First-principles data

- (001)-oriented α-cristobalite silica surface (P4_12_12), 8.9 Å thick: GGA-PBE computed energy gap 3.6 eV [observed: bulk SiO2 (phase not stated): band gap 9.0 eV (300 K)]
- Al1 B1 P2 (C2/m), point defect Ge_P (next to 1 B), doped with 6.25% germanium: GGA-PBEsol unit-cell edge length a 11.97 Å, unit cell dimension b 3.353 Å, unit-cell edge length c 6.285 Å, avg. dopant–NN distance 2.041 Å, volume change per atom 0.192 %
- Ge5Si (P3m1), P substituting for Si (site 2 of 2), 1 in 6: DFT-LDA (remark: doubtful: it includes the strain energy of another functional's geometry) energy of substitution 0.4 eV
- (110)-oriented Co1 Ge1 Pt1 Si1 surface (P4mm), 4.6 Å thick: vdW-DF-C09 (remark: doubtful: it includes the strain energy of another functional's geometry) E_surf 1.3 J/m2
- PtAsF (P3m1), sheet, 1 layer: r2SCAN+rVV10 (remark: doubtful) EA 4.2 eV
- Mo1 Ni1 (P4/mmm): GGA-PBEsol unit-cell edge length a 2.606 Å, unit-cell edge length c 3.749 Å, crystallographic density D_x 10.09 g/cc, average nearest-neighbor distance ⟨d_NN⟩ 2.606 Å, shortest nearest-neighbor distance 2.606 Å
- B20 cobalt monogermanide (P2_13), neutral point defect V_Ge, cell size N_atoms = 32: GGA-PBEsol (remark: doubtful: the moment doesn't fit the electron count, so bands are partly filled on this k-mesh) M_tot per cell 3.724 Bohr magnetons, largest atomic spin magnetic moment 0.455 Bohr magnetons
- C2 Ge1 Si2 Sn1 (P3m1), point defect In_Si (site 2 of 4), 1 of 12 replaced: GGA-PBEsol average DOS within approximately ±0.4 eV of the Fermi level 0.169 states/eV per atom